Computed values

formula  space group  system  functional  remark  result
2H-aluminum nitride  -  defect pair of a hafnium atom occupying an aluminum lattice site and a sulfur atom occupying a nitrogen lattice site, charge 0, spin 1, about C3v symmetry, nucleus: N with 3 Al at 1.84 to 1.86 Å and 1 Hf at 2.10 Å, 2.1 Å from the atom with the most spin, mean of 3 alike  PBEsol on HSE06 geometries  -  isotropic ¹⁴N hyperfine coupling a -1.21 MHz; axial ¹⁴N hyperfine coupling b (A∥ = a + 2b) 1.09 MHz; quadrupole coupling eQVzz/h of ¹⁴N -0.88 MHz; net spin on the atom (in its Voronoi cell) 0.068 electrons
zincblende boron nitride  -  cobalt atom occupying a boron lattice site, charge +1, spin 1/2, about Cs symmetry, nucleus: N with 3 B at 1.52 to 1.56 Å and 1 Co at 1.74 Å, 1.74 Å from the atom with the most spin  PBEsol on HSE06 geometries  -  isotropic ¹⁴N hyperfine coupling a 6.11 MHz; axial ¹⁴N hyperfine coupling b (A∥ = a + 2b) 8.09 MHz; quadrupole coupling eQVzz/h of ¹⁴N -0.69 MHz; net spin on the atom (in its Voronoi cell) 0.127 electrons
α-gallium(III) nitride  -  potassium atom occupying a gallium lattice site, charge +1, spin 3/2, about Cs symmetry, nucleus: N with 4 Ga at 1.94 to 1.95 Å, 2.87 Å from the atom with the most spin, mean of 3 alike  r2SCAN on HSE06 geometries  a state with opposed spins is lower; the ground state is unsure; in a test radical the isotropic part was over 25% off the all-electron value  isotropic ¹⁴N hyperfine coupling a 1.92 MHz; axial ¹⁴N hyperfine coupling b (A∥ = a + 2b) 1.00 MHz
orthorhombic Si2N2O (disilicon dinitride oxide)  Cmc21  defect pair of a fluorine atom occupying an oxygen lattice site and nitrogen on the oxygen site, charge +1, spin 1/2, about Cs symmetry, nucleus: N with 3 Si at 1.68 to 1.74 Å, 2.64 Å from the atom with the most spin, mean of 2 alike  r2SCAN on HSE06 geometries  in a test radical the isotropic part was over 25% off the all-electron value  isotropic ¹⁴N hyperfine coupling a 9.70 MHz; axial ¹⁴N hyperfine coupling b (A∥ = a + 2b) 2.98 MHz
monoclinic HfO2  P21/c  N on O's site next to Zr on Hf's site, charge 0, spin 1/2, on the O site with 3 Hf at a mean 2.08 Å, about C1 symmetry, nucleus: N with 2 Hf at 2.10 to 2.11 Å and 1 Zr at 2.19 Å, part of the defect and with the most spin  r2SCAN on HSE06 geometries  this charge is never the stable one; in a test radical the isotropic part was over 25% off the all-electron value  isotropic ¹⁴N hyperfine coupling a 40.0 MHz; axial ¹⁴N hyperfine coupling b (A∥ = a + 2b) 36.0 MHz
beta-silicon nitride  -  iridium atom occupying a silicon lattice site, charge -1, spin 1, about Cs symmetry, nucleus: N with 3 Si at 1.71 to 1.75 Å, 4.51 Å from the atom with the most spin, mean of 2 alike  r2SCAN on HSE06 geometries  the ground state is unsure; in a test radical the isotropic part was over 25% off the all-electron value  isotropic ¹⁴N hyperfine coupling a 2.47 MHz; axial ¹⁴N hyperfine coupling b (A∥ = a + 2b) 0.38 MHz